Calculated properties

When SrNbSbO$_{6}$ (P312) is calculated with PET-OMat-S+D3(BJ) (machine-learned potential) (remark: doubtful: the cell and its end members may not have kept one structure), the ΔH$_{mix}$ relative to SrSb$_{2}$O$_{6}$ (P-31m) and SrNb$_{2}$O$_{6}$ (P-31m) is 40.06 meV atom⁻¹.